With transition-state theory on rev-vdW-DF2//r2SCAN+rVV10, we obtain for tetrakis(dimethylamido)hafnium adsorbed on a full inhibitor layer of dichlorodimethylsilane (bound by SiMe2Cl2 + H* → SiC2H6Cl* + HCl; 2.8 per nm²) on a-SiO2 (4.1 OH/nm²) (1.45 nm² supercell, gas pressure 10 Pa) (remark: not checked against measurements; one patch of a glass that a learned potential made; the slab has a lower form; with estimated vibrations) a log10 of the equilibrium fractional coverage by the intact molecule at 250 °C, ignoring reactions of -10.2.

With transition-state theory on rev-vdW-DF2//r2SCAN+rVV10, we obtain for MoCl5 adsorbed on a full inhibitor layer of benzotriazole (bound by benzotriazole + NH2* → C6H4N3* + NH3; 3.4 per nm²), less one molecule per cell, on amorphous Si3N4 with 4.3 NH2 and 4.3 NH per nm² (1.16 nm² cell, gas at 10 Pa) (remark: not checked against measurements; one patch of a glass that a learned potential made; the slab has a lower form; with estimated vibrations) a log10 of the equilibrium fractional coverage by the intact molecule at 400 °C, ignoring reactions of -7.3.

Calculations on bis(tert-butylimido)bis(dimethylamido)molybdenum adsorbed on a full inhibitor layer of butanethiol (bound by BuSH → C4H9* + S* + ½ H2; 2.7 per nm²), less one molecule per cell, on bare W(110) (1.48 nm² cell, gas at 10 Pa) with transition-state theory on optB88-vdW//r2SCAN+rVV10 (remark: not checked against measurements; with estimated vibrations) yield a log10 of the equilibrium fractional coverage by the intact molecule at 250 °C, ignoring reactions of -4.3.

Calculations on (2,4-dimethylpentadienyl)(ethylcyclopentadienyl)ruthenium adsorbed on a full inhibitor layer of acetic acid (bound by AcOH → C2H3O2* + ½ H2; 7.6 per nm²) on clean (0001) surface of ruthenium (1.57 nm² supercell, gas pressure 10 Pa) with transition-state theory on optB88-vdW//r2SCAN+rVV10 (remark: not checked against measurements; with estimated vibrations) yield a log10 of the equilibrium fractional coverage by the intact molecule at 250 °C, ignoring reactions of -9.7.